SF$_{6}$/m-ZrO$_{2}$(-111) (clean surface), coverage 0.75 per nm², intact by r2SCAN+rVV10 => shortest bond from adsorbate F to surface Zr 2.68 Å, largest change in S-F bond length on adsorption 0.024 Å